Computed values

[transition-state theory on r²SCAN+rVV10 (no better than guessing on published processes)] bare TiC(100) against amorphous SiO2 terminated by 4.1 OH per nm², initial uptake of HfCl4 after the inhibitor butanethiol (100 Pa; a layer with a one-molecule gap in each cell wherever it stays), precursor at 10 Pa (remark: this method missed its lab check on sticking probabilities; first steps on ideal surfaces, not a film's selectivity; one patch of a glass that a learned potential made; the slab has a lower form; this approach missed its lab check on selectivity): log10(rate on TiC(100) / rate on SiO2) at 150 °C = 0.0, log10(rate on TiC(100) / rate on SiO2) at 250 °C = 0.0, log10(rate on TiC(100) / rate on SiO2) at 350 °C = 0.0